Calculated properties

* KAs [P212121], (001) surface, 5.8 Å film: hybrid DFT (HSE06) calculated lowest direct band-gap energy E_dir 1.328 eV
* (1 1 0)-oriented Li1 Pb1 Rh1 Zr1 surface [F-43m], film thickness 11.5 Å: hybrid DFT (HSE06) calculated lowest direct band-gap energy E_dir 0.213 eV
* (1 0 0)-oriented Mg2 N2 Zn1 surface [C2/m], film thickness 9.3 Å: r²SCAN+D3(BJ)-ATM calculated lowest direct band-gap energy E_dir 1.401 eV
* (1 0 0)-oriented ordered In0.4Ga0.4Al0.2Sb surface [I-4m2], film thickness 6.7 Å: HSE12s calculated lowest direct band-gap energy E_dir 0.751 eV
* (1 1 0)-oriented ordered AgCl0.5Br0.5 surface [I-42d], film thickness 6.4 Å: DFT (r2SCAN) calculated lowest direct band-gap energy E_dir 2.327 eV
* Hg3STe2 [Imm2], (100) surface, 8.9 Å film: optPBE-vdW calculated lowest direct band-gap energy E_dir 0.690 eV
* Bi2 Ca1 O4 [R-3m], two-dimensional (2D) nanosheet, layer number N = 1: r²SCAN+rVV10 calculated lowest direct band-gap energy E_dir 3.465 eV
* TcP3 [Pnma]: HISS calculated lowest direct band-gap energy E_dir 1.074 eV
* (0 1 0)-oriented ordered GaP0.5As0.5 surface [P2_1/m], film thickness 17.6 Å: r²SCAN+SOC calculated lowest direct band-gap energy E_dir 1.002 eV; vs measured: GaP0.5As0.5 (alloy, F-43m): smallest direct gap = 2.04 eV (polycrystal, 1e+17 carriers per cm³, 300 K, electroreflectance)
* (1 0 0)-oriented Ag2 I4 Te1 surface [I4/m], film thickness 8.0 Å: DFT (r2SCAN) calculated lowest direct band-gap energy E_dir 1.496 eV
* distrontium divanadate, thin film exposing the (110) face, roughly 12 angstroms thick, using the ordered phase's crystallographic axes, outermost oxygen atoms replaced by selenium: hybrid DFT (HSE06) calculated lowest direct band-gap energy E_dir 3.205 eV
* (0 1 0)-oriented Ca5 S6 Sr1 surface [C2/m], film thickness 18.1 Å: hybrid DFT (HSE06) calculated lowest direct band-gap energy E_dir 2.991 eV
* (11-20)-oriented As1 Cu1 S1 Si1 surface [R3m], film thickness 7.5 Å: HISS calculated lowest direct band-gap energy E_dir 1.797 eV
* (11-20)-oriented Ga2 Si2 Sr1 surface [P-3m1], film thickness 4.2 Å: sX-LDA calculated lowest direct band-gap energy E_dir 0.830 eV
* (10-10)-oriented Ba1 O3 Pd1 surface [P6_3mc], film thickness 19.6 Å: r²SCAN+D3(BJ) calculated lowest direct band-gap energy E_dir 1.962 eV
* Cl1 Cu1 Se2 [P2_1/c], two-dimensional (2D) nanosheet, 3-layer: r²SCAN-L calculated lowest direct band-gap energy E_dir 0.824 eV; vs measured: bulk Cl1 Cu1 Se2 (P21/c): optical gap = 1.6 eV (single crystal, 298 K, spectral reflectance)